Calculated properties

| Crystal | Case | Theory | Remark | Minimum O-Pt distance between adsorbate O and surface Pt [angstrom] |
|---|---|---|---|---|
| O<sub>3</sub> on p(2×2)-O/Pt(111), 0.25 ML O in fcc hollows | not dissociated, surface concentration 0.94E14 cm-2 | vdW-DF2 | at best metastable, as a reacted form is lower in r2SCAN+rVV10; a bond of the surface opens | 2.08 |